{"formula": "LiFe₂F₆", "sg": "No. 3", "xc": "r2SCAN+U", "ΔHf [eV atom⁻¹]": -2.7}
{"formula": "D03 Fe₃Ga", "xc": "GGA-PBE", "ΔHf [eV atom⁻¹]": -0.1}
{"formula": "NaTi₂O₄", "sg": "No. 227", "case": "double counting: fixed, kelvin: 600", "xc": "PBEsol+DMFT at 600 K with a fixed double counting, paramagnetic", "DMFT bandgap Eg in the PM phase [eV]": 0.0, "mass enhancement m*/m from DFT+DMFT": 1.4, "Sommerfeld coefficient γ per formula unit from DMFT [mJ/(mol K²)]": 12.8, "maximum persistent local magnetic moment along one axis in the paramagnetic state (DMFT) [Bohr magnetons]": 0.2, "highest DMFT-calculated instantaneous local moment along the quantization axis [Bohr magnetons]": 1.28}
{"formula": "EuSiO₃", "sg": "No. 221", "xc": "r²SCAN", "maximum local magnetic moment [Bohr magnetons]": 6.75, "saturation magnetisation μ_0M_s [T]": 1.63, "magnitude of the spin polarization at the Fermi level [%]": 94, "ferromagnetic stabilization energy relative to the lowest competing magnetic order [meV per magnetic atom]": 8}
{"formula": "V6FeRh", "sg": "Pm-3", "xc": "r²SCAN", "crystallographic density Dx [g cm⁻³]": 7.43, "crystal binding energy relative to isolated atoms [eV atom⁻¹]": 4.99, "electronic density of states at the Fermi level N(EF) [per eV per atom]": 0.638}
{"formula": "Cs₄NiSn₄", "sg": "No. 15", "xc": "r²SCAN", "calculated energy band gap [eV]": 0.3}
{"formula": "Th₃Sc", "sg": "No. 221", "xc": "r²SCAN", "shear modulus [GPa]": 32, "Young modulus [GPa]": 80}
{"formula": "Rh2InPb2", "sg": "P63/mmc", "xc": "r²SCAN", "crystallographic density Dx [g cm⁻³]": 10.96, "crystal binding energy relative to isolated atoms [eV atom⁻¹]": 3.89, "electronic density of states at the Fermi level N(EF) [per eV per atom]": 0.59}
{"formula": "CrRh₂VO₆", "sg": "No. 4", "xc": "r2SCAN+U", "net spin moment [Bohr magnetons per atom]": 0.5}
{"formula": "NaLiS", "sg": "P-43m", "xc": "r2SCANh", "calculated Eg^dir [eV]": 4.31, "crystallographic density Dx [g cm⁻³]": 1.80, "energy relative to the most stable decomposition products [meV atom⁻¹]": 56}
{"formula": "Rb₅NaP₂", "sg": "No. 187", "xc": "LAK", "crystallographic density Dx [g cm⁻³]": 2.90}
{"formula": "BaAgAs", "sg": "No. 194", "xc": "r²SCAN", "shear modulus [GPa]": 33, "Young modulus [GPa]": 80}